Simulation summary

According to optB88-vdW//rev-vdW-DF2, IrF6 adsorbed on Ir(211) precovered with 7.3 CO per nm² (1.09 nm² cell) (remark: the same calculation in rev-vdW-DF2 missed its lab check on clean surfaces; the layer has a lower arrangement that the search missed) has an adsorption energy (negative if bound) of -2.87 eV.
At the r²SCAN+rVV10//rev-vdW-DF2 level, HCOOH on Ru(10-15) with 8.9 preadsorbed CO per nm² (1.35 nm² cell) (remark: the same calculation in rev-vdW-DF2 missed its lab check on clean surfaces; the layer rearranges into a higher form than its reference, and a lower one may exist; the search may have missed a lower arrangement of the layer) shows an adsorption energy (negative if bound) of -1.25 eV.